At the optB88-vdW level, ordered Al1.5Ga0.5STe2 [P1, triclinic] (remark: doubtful: it includes the strain energy of another functional's geometry) shows an energy of mixing from Ga2STe2 and Al2STe2 in the Imm2 structure of 1.531 meV/atom.